According to DD-PBE0 on r2SCAN geometries, interstitial Al in amorphous GeSe₂ (charge +1, mean over cells) (remark: not checked against measurements; a learned potential made the glass; the guest binds to a flaw of the glass in some cells; a lower path may be missing) has an overall barrier to travel 10 Å from the most stable position of 2.51 eV.